Calculated properties

Within RPBE//r2SCAN+rVV10, the reaction Ru(tmm)(CO)3 → Ru(CO)3* + tmm* (Ru(tmm)(CO)3 = tricarbonyl(trimethylenemethane)ruthenium) on Ru(0001) slab carrying a complete H adlayer in the fcc hollows (1.01 nm² cell) (remark: r2SCAN+rVV10 missed its lab check on barriers; the saddle may be that of another motion) is found to have a surface reaction barrier starting from the adsorbed state of 2.71 eV and an apparent activation energy relative to the separated reactants of 3.00 eV.

Within r2SCAN+rVV10, the reaction Si-H* + HfCp(NMe2)3 → Si-Hf(NMe2)3* + CpH (HfCp(NMe2)3 = (cyclopentadienyl)tris(dimethylamido)hafnium) on H-passivated Si(110) with a single H bonded to every outermost Si atom (1.25 nm² cell) (remark: not checked against measurements) is found to have a reaction energy from the separated reactants to the separated products of 0.85 eV.

Within transition-state theory on optB88-vdW//r2SCAN+rVV10, the reaction [C2H5O]* + MoO2Cl2 → Cl* + [C2H5O]MoO2Cl at a full inhibitor layer of ethanol (bound by EtOH + OH* → C2H5O* + H2O; 3.4 per nm²) on Mo native oxide, modeled as a-MoO3 with 4.1 OH/nm² (1.46 nm² cell, gas at 10 Pa) (remark: not checked against measurements; a structure isn't fully relaxed; from a constrained structure, not a true saddle; one patch of a glass that a learned potential made; with estimated vibrations) is found to have a log10 of net reaction events per site per second at 250 °C, disregarding competing reactions of 2.9, a log10 of net reaction events per site per second at 400 °C, disregarding competing reactions of 2.1 and a log10 of net reaction events per site per second at 550 °C, disregarding competing reactions of 1.6.

Si(NCO)4 adsorbed on a full inhibitor layer of (dimethylamino)trimethylsilane (bound by SiMe3(NMe2) + H* → SiC3H9* + C2H7N; 2.8 per nm²), less one molecule per cell, on a-SiO2 (4.1 OH/nm²) (1.45 nm² cell, gas at 10 Pa) was studied in transition-state theory on HSE06-D3(BJ)//r2SCAN+rVV10 (remark: not checked against measurements; one patch of a glass that a learned potential made; the slab has a lower form; with estimated vibrations), where its log10 of the equilibrium site occupancy (fraction of sites) by the intact molecule at 250 °C, neglecting reactions equals -5.8.

Within transition-state theory on ωB97M-V//r2SCAN+rVV10, AsH3 adsorbed on Ge(100)-(2×1):H with one H per dimer atom (1.28 nm² cell, gas at 10 Pa) (remark: not checked against measurements) is found to have a log10 of the equilibrium site occupancy (fraction of sites) by the intact molecule at 250 °C, neglecting reactions of -8.1.

Within r2SCAN+rVV10, trichloro(cyclopentadienyl)hafnium adsorbed on a full inhibitor layer of butanethiol (bound by BuSH → C4H9S* + ½ H2; 6.1 per nm²) on clean (110) surface of tungsten (1.48 nm² cell) is found to have a shortest distance from the molecule's Cl to an inhibitor's H of 2.99 angstrom, a z-position of the precursor Hf relative to the top heavy atom of the undisturbed layer of 3.9 angstrom and a net molecular charge in the adsorbed state (Bader partitioning) of -0.10 e.

Within rev-vdW-DF2//r2SCAN+rVV10, the reaction O-[C6H11]* + Hf(NMe2)4 → O-Hf(NMe2)3* + [C6H11]NMe2 (Hf(NMe2)4 = tetrakis(dimethylamido)hafnium) at a full inhibitor layer of 3-hexyne (bound by hexyne + H* → C6H11*; 3.1 per nm²), less one molecule per cell, on TiN(111) capped by 1 ML O in the next-layer N positions, with one in three O bearing H (1.62 nm² cell) (remark: not checked against measurements; a surface atom is drawn up, over an unknown barrier; from a constrained structure, not a true saddle; other bonds change too) is found to have an apparent activation energy relative to the separated reactants of 3.00 eV and a surface reaction barrier starting from the adsorbed state of 3.54 eV.

Within transition-state theory on HSE06-D3(BJ)//r2SCAN+rVV10, MoCl5 adsorbed on amorphous HfO2 with 6.7 × 10¹⁴ F atoms/cm² (1.19 nm² cell) (remark: not checked against measurements; one patch of a glass that a learned potential made; the slab has a lower form) is found to have an Arrhenius activation energy E_a,des for desorption of the intact molecule, T = 250 °C of 1.77 eV, a lg(k_des/s⁻¹), molecular desorption, T = 150 °C of -3.2, a lg(k_des/s⁻¹), molecular desorption, T = 250 °C of 0.8, a lg(k_des/s⁻¹), molecular desorption, T = 350 °C of 3.6 and a lg(k_des/s⁻¹), molecular desorption, T = 450 °C of 5.5.

Within optB88-vdW//r2SCAN+rVV10, tris(acetylacetonato)rhodium adsorbed on amorphous Si3N4, surface groups: 4.3 NH2/nm² + 4.3 NH/nm² (2.33 nm² cell) (remark: not checked against measurements; one patch of a glass that a learned potential made; the slab has a lower form) is found to have a molecular adsorption energy (negative if bound) of -1.24 eV.

Within transition-state theory on optB88-vdW//r2SCAN+rVV10 (no better than guessing on published processes), the initial uptake of bis(cyclopentadienyl)ruthenium with no inhibitor on bare Ru(0001) versus hydroxylated wurtzite ZnO(0001), with 5.6 bridging OH per nm² (precursor at 10 Pa) (remark: r2SCAN+rVV10 missed its lab check on sticking probabilities; first steps on ideal surfaces, not a film's selectivity; the limits are for a further step that takes 1 s or no time; this approach missed its lab check on selectivity; uptake on Ru(0001) may be too high) is found to have a lower limit of log10 r_uptake(Ru(0001)) − log10 r_uptake(ZnO) at 150 °C of 12.4, a lower limit of log10 r_uptake(Ru(0001)) − log10 r_uptake(ZnO) at 250 °C of 10.9, a lower limit of log10 r_uptake(Ru(0001)) − log10 r_uptake(ZnO) at 350 °C of 9.9, an upper estimate of log10 of the uptake rate on Ru(0001) relative to ZnO at 150 °C of 15.0, an upper estimate of log10 of the uptake rate on Ru(0001) relative to ZnO at 250 °C of 13.0 and an upper estimate of log10 of the uptake rate on Ru(0001) relative to ZnO at 350 °C of 11.6.

Within transition-state theory on r2SCAN+rVV10, the reaction Ru(EtCp)2 → C14H17Ru* + H* (by C-H scission; Ru(EtCp)2 = bis(ethylcyclopentadienyl)ruthenium) at a full inhibitor layer of butanethiol (bound by BuSH → C4H9S* + H*; 4.4 per nm²) on clean NiSi(010) (Pnma setting, b the shortest axis) (1.13 nm² cell, gas at 10 Pa) (remark: not checked against measurements; a surface atom is drawn up, over an unknown barrier; from a constrained structure, not a true saddle; the slab has a lower form; with estimated vibrations) is found to have an activation energy of the reaction from the adsorbed state, from the local Arrhenius slope at 250 °C of 4.28 eV, a log10(A / s⁻¹) for the reaction from the adsorbed state at 250 °C of 13.0, a log10 of the rate constant from the adsorbed state in s⁻¹ at 250 °C of -28.2 and a log10 of the reaction probability at 250 °C of -39.5.

The reaction O-H* + MoCl5 → O-MoCl4* + HCl at a full inhibitor layer of benzoic acid (bound by PhCOOH + OH* → C7H5O2* + H2O; 4.5 per nm²) on a-Al2O3 (7.2 OH/nm²) (1.11 nm² cell) was studied in r2SCAN+rVV10 (remark: not checked against measurements; from a constrained structure, not a true saddle; one patch of a glass that a learned potential made; the slab has a lower form), where its apparent activation energy relative to the separated reactants equals 4.06 eV, its surface reaction barrier starting from the adsorbed state equals 4.60 eV and its ΔE_TS = E_TS(with inhibitor) − E_TS(without inhibitor), best site on each surface equals 5.38 eV.

Within transition-state theory on r2SCAN+rVV10, the reaction [C2H3O2]* + HfCp(OMe)3 → OMe* + [C2H3O2]Hf(C5H5)(OMe)2* (HfCp(OMe)3 = (cyclopentadienyl)trimethoxohafnium) at a full inhibitor layer of acetic acid (bound by AcOH → C2H3O2* + ½ H2; 6.7 per nm²), less one molecule per cell, on clean (111) surface of copper (1.48 nm² cell, gas at 10 Pa) (remark: not checked against measurements; with estimated vibrations) is found to have a log10(A / s⁻¹) for the reaction from the adsorbed state at 250 °C of 10.5 and a log10 of the rate constant from the adsorbed state in s⁻¹ at 250 °C of 0.7.

Within optB88-vdW//r2SCAN+rVV10, the reaction O-H* + HfCl4 → O-HfCl3* + HCl at a full inhibitor layer of (dimethylamino)trimethylsilane (bound by SiMe3(NMe2) + H* → SiC3H9* + C2H7N; 2.3 per nm²), less one molecule per cell, on hydroxylated rutile SnO2(110), with 4.7 terminal OH and 4.7 bridging OH per nm² (1.29 nm² cell) (remark: not checked against measurements; an unconfirmed saddle; sensitive to the slab's thickness) is found to have an apparent activation energy relative to the separated reactants of -0.95 eV, a surface reaction barrier starting from the adsorbed state of 0.74 eV and a ΔE_TS = E_TS(with inhibitor) − E_TS(without inhibitor), best site on each surface of -0.07 eV.

The reaction Ru(CO)3(dmbd·H)* + H2 → RuH(CO)3* + dmbd·H2 on amorphous WO3 with 4.1 OH per nm² (a model of tungsten's native oxide), carrying the product of O-H* + Ru(dmbd)(CO)3 → O-Ru(CO)3(dmbd·H)* (1.46 nm² cell) was studied in optB88-vdW//r2SCAN+rVV10 (remark: not checked against measurements; a higher saddle may lie on the way; one patch of a glass that a learned potential made), where its surface reaction barrier starting from the adsorbed state equals 1.21 eV and its apparent activation energy relative to the separated reactants equals 1.06 eV.

The reaction O-H* + MoO2Cl2 → O-MoOCl2(OH)* on OH/H2O-terminated GaN(0001), with OH on 3/4 and H2O on 1/4 of the topmost Ga atoms (1.05 nm² cell) was studied in r2SCAN+rVV10 (remark: other bonds change too; the polar slab has an unscreened field; the slab has a lower form), where its H–O separation at the saddle point for the bond that forms equals 0.99 angstrom, its Mo–O separation at the saddle point for the bond that forms equals 2.92 angstrom, its d_TS(O–H) of the bond cleaved in the reaction equals 1.76 angstrom and its TS imaginary frequency (lower bound) equals 30 1/cm.

The reaction Mo(cht)(CO)3 → Mo(cht)(CO)2* + CO* (Mo(cht)(CO)3 = tricarbonyl(cycloheptatriene)molybdenum) at a full inhibitor layer of acetic acid (bound by AcOH → C2H3O* + O* + ½ H2; 3.9 per nm²), less one molecule per cell, on clean (110) surface of molybdenum (1.54 nm² cell, gas at 10 Pa) was studied in transition-state theory on optB88-vdW//r2SCAN+rVV10 (remark: not checked against measurements; a higher saddle may lie on the way; the product can fall back, so it assumes a further step that takes 1 s; with estimated vibrations), where its log10 of net reaction events per site per second at 150 °C, disregarding competing reactions equals 0.3, its log10 of net reaction events per site per second at 250 °C, disregarding competing reactions equals -1.6 and its log10 of net reaction events per site per second at 350 °C, disregarding competing reactions equals -4.1.